crystal & system & theory & remark & result \\
\hline
an adlayer of CN on Si-terminated TiSi(210) (axes b < c < a) & 0.97 nm² cell & optB88-vdW//rev-vdW-DF2 & not checked against measurements & mean formation energy per adsorbate (9.2 per nm², against CH4(g), NH3(g) and H2(g)) 2.59 eV \\
an adlayer of SiF on Si/Ti-terminated C54-TiSi2(131) (axes a < b < c) & 1.11 nm² cell & optB88-vdW//rev-vdW-DF2 & not checked against measurements; at best metastable in rev-vdW-DF2 & mean formation energy per adsorbate (0.9 per nm², against HF(g), SiH4(g) and H2(g)) -1.90 eV \\
F adlayer on the Si-terminated TaSi$_{2}$(10$\bar{1}$2) surface & 1.53 nm² cell & optB88-vdW//rev-vdW-DF2 & not checked against measurements; the surface itself rearranges & mean formation energy per adsorbate (9.8 per nm², against F2(g)) -4.00 eV; mean formation energy per adsorbate (11.8 per nm², against F2(g)) -3.94 eV \\
N(CH$_{3}$)$_{2}$ adlayer on Al-terminated Al$_{3}$Ti(110) & 1.4 nm² cell & rev-vdW-DF2 & not checked against measurements; lies above a mixture of thinner and denser layers in rev-vdW-DF2 & mean formation energy per adsorbate (5.0 per nm², against CH4(g), NH3(g) and H2(g)) 1.23 eV \\
CN adsorbed on Si-terminated tetragonal MoSi$_{2}$(112) & 1.24 nm² cell & r2SCAN+rVV10//rev-vdW-DF2 & not checked against measurements & mean formation energy per adsorbate (0.8 per nm², against CH4(g), NH3(g) and H2(g)) 2.62 eV; mean formation energy per adsorbate (3.2 per nm², against CH4(g), NH3(g) and H2(g)) 2.79 eV; mean formation energy per adsorbate (4.8 per nm², against CH4(g), NH3(g) and H2(g)) 2.86 eV \\
CH$_{3}$O(ads) on RhAl(110), mixed Al–Rh termination & 1.01 nm² cell & rev-vdW-DF2 & not checked against measurements; the surface itself rearranges; at best metastable in rev-vdW-DF2; may be far too high, as forms that rebuild the surface were set aside & mean formation energy per adsorbate (12.9 per nm², against CH4(g), H2O(g) and H2(g)) 1.00 eV \\
an adlayer of atomic N on Ru(10-11) & 0.93 nm² cell & RPBE//rev-vdW-DF2 & the surface itself rearranges & mean formation energy per adsorbate (15.1 per nm², against N2(g)) 0.52 eV; mean formation energy per adsorbate (16.2 per nm², against N2(g)) 0.64 eV \\
SiH(ads) on NiSi(111), mixed Ni–Si termination & 1.16 nm² cell & RPBE//rev-vdW-DF2 & not checked against measurements & mean formation energy per adsorbate (0.9 per nm², against SiH4(g) and H2(g)) -0.75 eV; mean formation energy per adsorbate (2.6 per nm², against SiH4(g) and H2(g)) -0.74 eV; mean formation energy per adsorbate (7.8 per nm², against SiH4(g) and H2(g)) -0.15 eV; mean formation energy per adsorbate (10.4 per nm², against SiH4(g) and H2(g)) -0.04 eV; mean formation energy per adsorbate (12.1 per nm², against SiH4(g) and H2(g)) 0.06 eV \\
an adlayer of atomic Mo on Mo(110) & 1.12 nm² cell & rev-vdW-DF2 & not checked against measurements & mean formation energy per adsorbate (0.9 per nm², against Mo(s)) 1.12 eV; mean formation energy per adsorbate (14.3 per nm², against Mo(s)) -0.01 eV \\
SiCl adlayer on Si-terminated Mo$_{3}$Si(110) & 1.35 nm² cell & RPBE//rev-vdW-DF2 & not checked against measurements & mean formation energy per adsorbate (9.6 per nm², against SiH4(g), HCl(g) and H2(g)) -0.50 eV; mean formation energy per adsorbate (11.8 per nm², against SiH4(g), HCl(g) and H2(g)) -0.21 eV \\
an adlayer of C2H5 on Ni(111) & 0.85 nm² cell & RPBE//rev-vdW-DF2 & not checked against measurements & mean formation energy per adsorbate (1.2 per nm², against CH4(g) and H2(g)) 1.97 eV; mean formation energy per adsorbate (2.4 per nm², against CH4(g) and H2(g)) 2.01 eV; mean formation energy per adsorbate (3.5 per nm², against CH4(g) and H2(g)) 2.05 eV; mean formation energy per adsorbate (4.7 per nm², against CH4(g) and H2(g)) 2.09 eV; mean formation energy per adsorbate (5.9 per nm², against CH4(g) and H2(g)) 2.28 eV; mean formation energy per adsorbate (7.1 per nm², against CH4(g) and H2(g)) 2.45 eV \\
adlayer of EtCp on Ir(211) & 1.09 nm² cell & optB88-vdW//rev-vdW-DF2 & not checked against measurements; a forced packing, past saturation & mean formation energy per adsorbate (3.7 per nm², against CH4(g) and H2(g)) 5.40 eV \\
an adlayer of atomic H on Al/Ir-terminated IrAl(110) & 1.02 nm² cell & rev-vdW-DF2 & not checked against measurements & mean formation energy per adsorbate (15.6 per nm², against H2(g)) -0.51 eV; mean formation energy per adsorbate (17.6 per nm², against H2(g)) -0.39 eV; mean formation energy per adsorbate (21.5 per nm², against H2(g)) -0.20 eV; mean formation energy per adsorbate (23.5 per nm², against H2(g)) -0.13 eV \\
carbon adatom layer on the TiN(100) surface exposing both nitrogen and titanium & 1.07 nm² cell & r2SCAN+rVV10//rev-vdW-DF2 & not checked against measurements; the surface itself rearranges; at best metastable in rev-vdW-DF2 & mean formation energy per adsorbate (7.5 per nm², against CH4(g) and H2(g)) 3.50 eV \\
adsorbed CN layer on N-terminated ε-phase TaN(10$\bar{1}$1) & 1.12 nm² cell & r2SCAN+rVV10//rev-vdW-DF2 & not checked against measurements; lies above a mixture of thinner and denser layers in rev-vdW-DF2 & mean formation energy per adsorbate (8.9 per nm², against CH4(g), NH3(g) and H2(g)) 2.47 eV \\
OH adlayer on Si-terminated Mo$_{5}$Si$_{3}$(110) & 1.01 nm² cell & optB88-vdW//rev-vdW-DF2 & not checked against measurements; the surface itself rearranges & mean formation energy per adsorbate (19.9 per nm², against H2O(g) and H2(g)) -0.55 eV \\
CH$_{3}$O adlayer on the Co(0001) surface & 0.85 nm² cell & optB88-vdW//rev-vdW-DF2 & not checked against measurements; a forced packing, past saturation & mean formation energy per adsorbate (11.8 per nm², against CH4(g), H2O(g) and H2(g)) 1.14 eV \\
adlayer of TiCp on Al-terminated γ-TiAl(110) & 1.83 nm² cell & optB88-vdW//rev-vdW-DF2 & not checked against measurements; the program warned about an electronic state & mean formation energy per adsorbate (0.5 per nm², against Ti(s), CH4(g) and H2(g)) 3.74 eV; mean formation energy per adsorbate (1.1 per nm², against Ti(s), CH4(g) and H2(g)) 3.71 eV; mean formation energy per adsorbate (1.6 per nm², against Ti(s), CH4(g) and H2(g)) 3.70 eV; mean formation energy per adsorbate (2.2 per nm², against Ti(s), CH4(g) and H2(g)) 3.68 eV; mean formation energy per adsorbate (3.3 per nm², against Ti(s), CH4(g) and H2(g)) 3.87 eV; mean formation energy per adsorbate (3.8 per nm², against Ti(s), CH4(g) and H2(g)) 3.95 eV \\
atomic I overlayer on CsCl-type RuSi(110) terminated by both Ru and Si & 0.97 nm² cell & rev-vdW-DF2 & not checked against measurements & mean formation energy per adsorbate (1.0 per nm², against I2(g)) -1.61 eV; mean formation energy per adsorbate (2.1 per nm², against I2(g)) -1.65 eV; mean formation energy per adsorbate (3.1 per nm², against I2(g)) -1.64 eV; mean formation energy per adsorbate (4.1 per nm², against I2(g)) -1.66 eV; mean formation energy per adsorbate (5.1 per nm², against I2(g)) -1.48 eV; mean formation energy per adsorbate (6.2 per nm², against I2(g)) -1.38 eV \\
adlayer of RhCp on Rh(111) & 1.57 nm² cell & r2SCAN+rVV10//rev-vdW-DF2 & not checked against measurements; the slab's lower magnetic state isn't used & mean formation energy per adsorbate (0.6 per nm², against Rh(s), CH4(g) and H2(g)) 5.59 eV; mean formation energy per adsorbate (1.9 per nm², against Rh(s), CH4(g) and H2(g)) 5.52 eV; mean formation energy per adsorbate (2.5 per nm², against Rh(s), CH4(g) and H2(g)) 5.55 eV; mean formation energy per adsorbate (3.2 per nm², against Rh(s), CH4(g) and H2(g)) 5.64 eV; mean formation energy per adsorbate (3.8 per nm², against Rh(s), CH4(g) and H2(g)) 5.66 eV; mean formation energy per adsorbate (4.5 per nm², against Rh(s), CH4(g) and H2(g)) 5.74 eV \\
SiH adlayer on Si-terminated NiSi$_{2}$(111) & 1.15 nm² cell & rev-vdW-DF2 & not checked against measurements; the surface itself rearranges & mean formation energy per adsorbate (7.8 per nm², against SiH4(g) and H2(g)) -0.36 eV \\
atomic I adsorbed on Si-terminated IrSi(011) (axes b < a < c) & 1.57 nm² cell & rev-vdW-DF2 & not checked against measurements & mean formation energy per adsorbate (10.2 per nm², against I2(g)) -1.00 eV \\
an adlayer of CH3O on Hf/N-terminated HfN(100) & 1.03 nm² cell & rev-vdW-DF2 & not checked against measurements; lies above a mixture of thinner and denser layers in rev-vdW-DF2; the program warned about an electronic state & mean formation energy per adsorbate (2.9 per nm², against CH4(g), H2O(g) and H2(g)) -0.81 eV; mean formation energy per adsorbate (3.9 per nm², against CH4(g), H2O(g) and H2(g)) -0.81 eV; mean formation energy per adsorbate (5.8 per nm², against CH4(g), H2O(g) and H2(g)) -0.83 eV \\
adlayer of atomic H on Al/Cu-terminated θ-CuAl2(101) & 1.41 nm² cell & optB88-vdW//rev-vdW-DF2 & not checked against measurements; lies above a mixture of thinner and denser layers in rev-vdW-DF2 & mean formation energy per adsorbate (8.5 per nm², against H2(g)) -0.11 eV \\